{"compound": "(010) BaLaCuS3 surface", "space_group": "P21/m", "system": "6.1 Å slab", "method": "PBEsol", "ionization potential (IP) [eV]": 4.0}
{"compound": "Sc6As2P3S", "space_group": "P-1", "method": "r2SCAN+rVV10", "N(E) within ~0.4 eV of E_F [states/eV per atom]": 0.197}
{"compound": "Sb4Se3Te3", "system": "two-dimensional crystal", "method": "HSE06", "remark": "doubtful", "conduction band minimum below the vacuum level [eV]": 4.6}
{"compound": "Ca3ZnAl3Ge2", "space_group": "P31m", "system": "As replacing Ge, on 1 of 6 sublattice sites", "method": "HSE06", "substitutional energy [eV]": -0.8}
{"compound": "Pb3Se2Te", "space_group": "P-3m1", "method": "HSE06", "computed band gap [eV]": 0.9}
{"compound": "Ba2IrO3", "space_group": "Immm", "method": "LDA", "computed band gap [eV]": 0.0}
{"compound": "GaAl3P3As", "system": "(11-20) film, about 10 Å thick (on the ordered crystal's own axes)", "method": "PBEsol", "conduction band minimum below the vacuum level [eV]": 4.0}
{"compound": "(001) LiCrGe2O6 surface", "space_group": "C2/c", "system": "5.1 Å slab", "method": "r²SCAN", "surface energy γ [J/m²]": 1.5}